DFT results

Compound, Case, Method, Remark, Result
unsupported (001) nanosheet comprising 6 cationic layers of orthorhombic Pca21-ZrO₂, "c as the polar axis, uptake of 2 H₂O per surface plus transfer of 1 H⁺ from the positive to the negative surface, cell area 27 Å²", r²SCAN+rVV10, the same calculation in HSE06 missed its lab check; sensitive to the arrangement of H; the k-mesh can miss a band edge, "ionization energy from the bulk VBM at the positive polar surface 6.04 eV; IP (bulk VBM, P⁻ surface) 5.52 eV"
"slab model of the antipolar orthorhombic Pbca HfO₂ (011) surface (free-standing, 8 cation layers)", "hkl in the 10.0 × 5.2 × 5.0 Å cell setting, 3 H₂O/72 Å² adsorbed on each face", one-shot HSE06 on r²SCAN+rVV10 orbitals and geometries, not checked against measurements; sensitive to the arrangement of H; the k-mesh can miss a band edge, IP (average of both sides) 7.59 eV; mean electron affinity of the two faces 1.54 eV; computed bandgap (counting any surface states) 6.05 eV
free-standing (111) slab of nonpolar orthorhombic (Pbcn) Hf₀.₅Zr₀.₅O₂ with 5 cation layers, "indexing cell: 4.9 × 5.7 × 5.2 Å, cation order: alternating Hf/Zr planes, H₂O coverage: 4 per 48 Å² cell on each face", one-shot HSE06 on r²SCAN+rVV10 orbitals and geometries, this method missed its lab check; some molecules are loosely bound and turn easily; sensitive to the arrangement of H; the k-mesh can miss a band edge, bulk-based ionization potential (IP) of the surface with higher E_vac 8.14 eV; depth of the bulk valence band maximum below the lower of the two surface vacuum levels 7.39 eV